Computed values

## TiNb5 (Cmmm), under an applied pressure of 2.5 GPa
GGA-PBEsol results
volume: 17.1 Å³ per atom

## YCoIn5 (P4/mmm)
GGA-PBEsol results
volume: 21.4 Å³ per atom